Computed values

[BEEF-vdW on rev-vdW-DF2 geometries] adsorbate-free Ag(111) surface, ordered monolayer of the alkyne C10H18 (R-C≡CH → RCC* + ½ H2, R = octyl) (remark: not checked against measurements; a small difference, which magnifies errors): incremental reaction energy per added molecule (3.97 → 4.63 nm⁻², negative if exothermic) = -0.4 eV, incremental reaction energy per added molecule (4.63 → 5.56 nm⁻², negative if exothermic) = -0.6 eV
[LC-ωPBE-D3(BJ)/SMD//B3LYP-D4] aqueous cleavage of the Si-Si bond of SiF-Si across the dimer of a nine-atom cage cut from Si(100) and capped with H (a cluster model of silicon) by water, 3 additional explicit water molecules, pure water, associative mechanism (remark: this method missed its lab check; the change with temperature is unreliable): log₁₀(k_TST/s⁻¹) per bond (pure H₂O, 80 °C) = -0.7, log₁₀(k_TST/s⁻¹) per bond (pure H₂O, 160 °C) = 0.2
[one-shot HSE06 on r²SCAN+rVV10 orbitals and geometries] free-standing (010) slab of polar orthorhombic (Pca21) ZrO2 with 6 cation layers, polar axis c, 2 by 1 supercell, bare, Si_Zr doping at 1 per 54 Å² cell, dopants in the subsurface cation layer (remark: not checked against measurements; the k-mesh can miss a band edge): IE (dopant-side face) = 8.46 eV, ionization energy (IE) on the side opposite the dopants = 8.77 eV, electron affinity of the surface near the dopants = 3.27 eV, E_vac − E_CBM at the far surface = 3.58 eV, calculated band-gap energy (counting any surface states) = 5.19 eV
[ωB97M-V/SMD//B3LYP-D4] reaction of the SiGe model cluster Si(GeH3)3-GeH3 with HF2⁻ and NH4⁺ in water that breaks the Si–Ge bond, 3 extra explicit H2O, [preassociated etchant] = 1 M, direct route, no adduct (remark: this method missed its lab check; ωB97M-V's barriers for Ge and SiGe are far above those from measured etch rates): Gibbs free energy barrier at 25 °C (largest rise from the reactants or any preceding minimum) = 108.9 kJ mol⁻¹, base-10 logarithm of the per-bond Eyring rate in s⁻¹ at 25 °C and a pre-associated etchant concentration of 1 mol L⁻¹ = -6.3
[DFT-PBEsol] OH-terminated α-cristobalite SiO2(101) with 4.9 single Si-OH groups per nm², band of the O-H stretch of weakly hydrogen-bonded OH bonded to Hf and Si (one mode per cell) at the reacting site after the step Hf-O-H* + TiCl4 → Hf-O-TiCl3* + HCl (earlier: HfCl4 binds at O-H and loses Cl as HCl, then H2O replaces the grafted group's Cl with OH, releasing HCl (three times)), cell area 1.6 nm² (remark: the product may have lower forms): bond length averaged over the stretching bonds = 0.992 Å
[DFT-HSE06] O vacancy close to the o-HfO2(100)/a-SiO2 heterointerface, o-HfO2, d = 0.4 Å from interface 2, 2 Hf neighbours (remark: one site in one model; a metastable level; this method missed its lab check): ε(-1/-2) − E_VBM (orthorhombic HfO2) = 5.17 eV, trap depth ε(-1/-2) below the o-HfO2 CBM = 0.86 eV, E(-1/-2) − EV, with EV of amorphous SiO2 = 5.59 eV, CTL (-1/-2) depth below the a-SiO2 CBM = 1.88 eV
[LAK on r²SCAN geometries] amorphous indium gallium zinc oxide with an atomic ratio of In:Ga:Zn = 3:1:2, O atom (bonded to 1 In, 1 Ga and 2 Zn; to 1 In, 1 Ga and 1 Zn without the defect; 3.52 Å from the defect) at an O vacancy (charge 0; the missing O was bonded to 4 In; nearest metals In at 2.0 Å, In at 2.1 Å, In at 2.2 Å, In at 2.6 Å and Ga at 3.5 Å) (remark: such values missed their lab check; a learned potential made the glass; includes a lasting rearrangement of the glass): electric quadrupole coupling constant C_Q of the O-17 nucleus = 2.36 MHz
[rev-vdW-DF2] surface reaction cyclo[C(CH2CH3)CH2CH2CH2CH]* → cyclo[C(CH2CH3)CH2CH2CHCH]* + H* over the Al-terminated (10-11) plane of Ni2Al3 (remark: not checked against measurements): reaction energy with each species adsorbed separately = -0.09 eV
[rev-vdW-DF2] MoSSe bilayer at 50% of the way from AbA BcB to AbA CaC stacking, upper layer Se-Mo-S and lower layer S-Mo-Se (bottom to top), out-of-plane pressure of 2 GPa, stacking labeled bottom to top, anions in uppercase (remark: not checked against measurements; sensitive to the choice of valence shells): enthalpy relative to AbA BcB stacking = 27.54 meV per unit cell, interlayer spacing d (between the facing atomic planes) = 3.109 Å
[DFT-r2SCAN] amorphous In-Ga-Zn oxide (In:Ga:Zn = 1:4:1), In atom (neighbours O at 2.12, 2.13, 2.16 and 2.27 Å; H at 1.77 Å; nearest metal Ga at 3.17 Å; 1.77 Å from the defect) at an O vacancy holding two H (charge 0; as two H on metals; the missing O was bonded to 1 In, 1 Ga and 1 Zn; nearest metals Ga at 1.7 Å, Zn at 2.1 Å, In at 2.3 Å, Ga at 3.3 Å and Ga at 3.7 Å) (remark: such values missed their lab check, which had only other elements; a learned potential made the glass): ¹¹⁵In nuclear quadrupole coupling constant (C_Q) = 322 MHz, electric-field-gradient (EFG) asymmetry η = 0.67
[r²SCAN ΔSCF on r²SCAN+rVV10 geometries] bare monoclinic ZrO2(-111), surface Zr atom (bonded to 6 O, and to Cl of the adsorbate; 1.1 Å below the adsorbate-free surface's top heavy atom; one of 2 alike) beside intact adsorbed SiHCl3, coverage 0.75 per nm² (remark: its lab check passed, but had no case like this; at best metastable, as a reacted form is lower; less sure for a transition metal in a compound): XPS chemical shift of Zr 3d5/2 from the substrate component = 0.11 eV, initial-state contribution to the Zr 3d5/2 core-level shift relative to the substrate peak = 0.06 eV, final-state term of ΔEB(Zr 3d5/2) relative to the substrate peak = 0.05 eV
[HSE06 ΔSCF] Al2O3-covered, arsenic-terminated GaAs(001), As atom (bonded to 1 As at 2.48 Å, 2 Ga at 2.49 to 2.57 Å and 1 Al at 2.72 Å; 2.5 Å from the defect's centre; 0.9 Å into the GaAs from the interface) at an As dangling bond (backed by two Ga and one Al) (charge +1; 1.0 Å into the GaAs from the interface) in a stack (remark: atoms' shifts narrowly missed their lab check; one small model of the interface): As 3d binding energy shift referenced to the average in the interior of defect-free GaAs = 0.60 eV